Be2SbN3 (No. 36) was studied in r²SCAN, where its vt (polycrystal) equals 4.878 km s⁻¹ and its Debye temperature from elastic constants equals 752.7 K.
Zr6Mn2FeRh3 (No. 65) was studied in MACE-MPA-0 (machine-learned potential), where its vt (polycrystal) equals 2.483 km s⁻¹ and its Debye temperature from elastic constants equals 322.9 K.
FePtAgNi5 (No. 123) was studied in GGA-PBEsol, where its vt (polycrystal) equals 2.675 km s⁻¹ and its Debye temperature from elastic constants equals 390.8 K.
Sr2Au2ZnSi5 (No. 38) was studied in PET-OMat-S (machine-learned potential), where its vt (polycrystal) equals 2.136 km s⁻¹ and its Debye temperature from elastic constants equals 261.6 K.
Within GGA-PBEsol, Ga4In2N4SbP (No. 8) is found to have a vt (polycrystal) of 2.794 km s⁻¹ and a Debye temperature from elastic constants of 369.7 K.
Within HSE06, NbRuIrCu (No. 47) is found to have a vt (polycrystal) of 2.884 km s⁻¹ and a Debye temperature from elastic constants of 398.6 K.
BaCoNiAs2 (I-4m2) was studied in HSE06 (remark: doubtful: it relaxed to a cell whose proportions differ from the given one's by over 8%), where its vt (polycrystal) equals 2.407 km s⁻¹ and its Debye temperature from elastic constants equals 291.0 K.
Within GGA-PBEsol, Pt3Si2 (No. 63) is found to have a vt (polycrystal) of 2.131 km s⁻¹ and a Debye temperature from elastic constants of 291.1 K.
Mn4Zn3GaGe4 (Amm2) was studied in MACE-MPA-0 (machine-learned potential), where its vt (polycrystal) equals 2.344 km s⁻¹ and its Debye temperature from elastic constants equals 316.7 K.
Sr2P2O7 (No. 12) was studied in GGA-PBEsol, where its vt (polycrystal) equals 2.665 km s⁻¹ and its Debye temperature from elastic constants equals 364.9 K.
Sn3Ge2SiN8 (No. 160) was studied in GGA-PBEsol, where its vt (polycrystal) equals 4.525 km s⁻¹ and its Debye temperature from elastic constants equals 666.3 K.
Al3Ga2PAs4 (No. 44) was studied in GGA-PBEsol, where its vt (polycrystal) equals 3.207 km s⁻¹, its Debye temperature from elastic constants equals 377.3 K and its mh* (harmonic average over directions) equals 0.199 m_0.